Compound & Space group & Case & Functional & N(E) within ~0.4 eV of EF [states/eV per atom] \\
\hline
ScTa₂Al₄ & I4/mmm & W-on-Sc substitution (WSc), sublattice concentration 1/4 & r2SCAN-L & 0.449 \\
HfRh6Ge3P & P-6m2 & neutral Hf-on-Ge antisite, 33-atom cell & DFT-r2SCAN & 0.435 \\